First-principles data

Task: estimate the transition-state theory on PBEsol with r²SCAN+rVV10's prefactor result for a single Co adatom on Cu(111) with Bi in a quarter of its top layer (remark: not checked against measurements; the added element's arrangement is assumed; the prefactor is assumed, and may be tenfold off).
Answer: k$_{ex}$ per path, adatom ↔ surface atom (T = 25 °C) 0.11 s⁻¹, k$_{ex}$ per path, adatom ↔ surface atom (T = 100 °C) 54 s⁻¹, k$_{ex}$ per path, adatom ↔ surface atom (T = 250 °C) 62000 s⁻¹ and k$_{ex}$ per path, adatom ↔ surface atom (T = 400 °C) 3.1e+06 s⁻¹